Task: estimate the r2SCAN result for ordered CuSe1.5S0.5 (space group Pm, #6).
Answer: states at the Fermi level 0.46 per eV per atom

Q: What does r2SCAN give for MgRhIrIn (space group F-43m, #216)?
A: The states at the Fermi level per eV per atom of its element (Rh 4d) is 0.39, the states at the Fermi level per eV per atom of its element (Ir 5d) is 0.40, the states at the Fermi level per eV per atom of its element (In 5s) is 0.038 and the states at the Fermi level per eV per atom of its element (In 5p) is 0.17.